First-principles data

thiophene adsorbed on bare W(110), coverage 0.88 per nm², intact by r²SCAN+rVV10 (remark: this method missed its lab check; at best metastable, as a reacted form is lower in r2SCAN+rVV10) -> adsorption energy (negative if bound) -3.07 eV
anatase cell of 8 TiO₂ units in which lutetium replaces 2 of the titanium atoms and 1 oxygen atom is missing, stress-free P1 structure, lowest-energy arrangement identified, parent anatase axes, a ≤ b by PBEsol on r²SCAN+rVV10 geometries (remark: not checked against measurements; the anatase cell is probably only metastable; the anatase cell is partly reconstructed) -> mean Born effective charge of Ti along a 5.06 e, mean Born effective charge of Ti along b 4.92 e, mean Born effective charge of Ti along c 5.04 e, mean Born effective charge of Lu along a 4.21 e, mean Born effective charge of Lu along b 3.78 e, mean Born effective charge of Lu along c 4.30 e
anatase TiO2 with 1 B for Ti and 1 F for O in 8 formula units, lowest arrangement found, stress-free, space group P1, the ideal anatase cell's axes a ≤ b by r²SCAN+rVV10 (remark: not checked against measurements; includes local shifts around the defects) -> mean polar displacement of Ti along a 0.007 Å, mean polar displacement of Ti along b 0.012 Å, mean polar displacement of Ti along c 0.038 Å
reaction TiCl4* + Si* → TiCl3* + SiCl* on Si/Ti-terminated C54-TiSi2(131) (axes a < b < c) by rev-vdW-DF2 (remark: this method puts whole depositions too far uphill) -> reaction energy (each species adsorbed separately) 0.02 eV
aqueous cleavage of the Si-H bond of Si(BH3⁻)(SiH3)(OH)-H (a cluster model of silicon with boron) by HF2⁻, 3 additional explicit water molecules, 1 M etchant, direct pathway without adduct formation by ωB97M-V/C-PCM//B3LYP-D4 (remark: this method missed its lab check; continuum solvation is poor at so high a charge) -> Gibbs energy of the reactant complex relative to the separated reactants (25 °C) 26.2 kJ/mol, Gibbs energy of the transition state relative to the separated reactants (Si-F forms, Si-H breaks and H transfer, 25 °C) 105.1 kJ/mol, Gibbs energy of the product complex relative to the separated reactants (25 °C) -64.3 kJ/mol
Si in place of one Ir atom in the top plane of the Ir(100) surface by BEEF-vdW on rescaled rev-vdW-DF2 geometries (remark: the same calculation in rev-vdW-DF2 missed its lab check on pure metals; the real surface reconstructs, unlike this one) -> substitution energy (Si taken from solid Si, Ir returned to solid Ir) -1.12 eV, segregation energy (from the like site 3.8 Å deep, negative if this site is favored) -0.92 eV
(100) facet of HfF₄, reaction Hf(C2H5)3* + F* → Hf vacancy + HfF(C2H5)3(g) at a top Hf atom (originally bonded to 6 F), surface area of 1.52 nm² per cell by rev-vdW-DF2//r²SCAN+rVV10 (remark: not checked against measurements) -> desorption energy of the etch product 1.99 eV
one Hf atom on free-standing pristine monolayer 1T-TiS2 by RPBE on r²SCAN+rVV10 geometries (remark: the same calculation in r2SCAN+rVV10 missed its lab check; a lower state that displaces an atom of the sheet isn't counted) -> binding energy (at its deepest site, against the free atom, positive if bound) 6.15 eV
sinoite (Si₂N₂O), complex formed by substitutional B on the Si site and substitutional F on the O site, charge 0, atom: F with 1 Si at 1.61 Å, part of the defect by PBEsol ΔSCF on r²SCAN geometries (remark: such values missed their lab check, which had only other elements) -> core-level F 1s binding-energy shift (relative to F on O's site at charge +1) -2.76 eV
pristine CoSi₂(111) terminated by a complete Si–Co–Si triple layer, C atom (in CH3; bonded to 3 H, and to Si of the surface) of reacted AlMe2(OiPr) (split into C4H10AlO (on Co and Si) and CH3 (on Si)), adsorbed at an areal density of 0.91/nm² by r²SCAN ΔSCF on r²SCAN+rVV10 geometries (remark: its lab check passed, but had no case like this; other products may be lower) -> core-level C 1s binding energy (from the Fermi level, calibrated to one measured line) 283.40 eV
adsorbate-free Mo(110), C atom (bonded to 2 H and 2 C; one of 2 alike) of intact adsorbed Ru(EtCp)2, adsorbed at an areal density of 0.89/nm² by RPBE ΔSCF on r²SCAN+rVV10 geometries (remark: not checked against measurements; partly dissociated, with a bond stretched by over 18%) -> core-level C 1s binding-energy shift (relative to C bonded to 2 H and 2 C in gaseous Ru(EtCp)2, after adding the adsorbate-free surface's work function) -0.45 eV
amorphous InGaZnO4 of low density (5.53 g/cm³), In atom (bonded to 6 O at 2.08 to 2.37 Å), defect-free, quenched sample 7 by r²SCAN with semicore states (remark: such values missed their lab check, which had only other elements; a learned potential made the glass) -> quadrupole coupling C_Q of ¹¹⁵In -305 MHz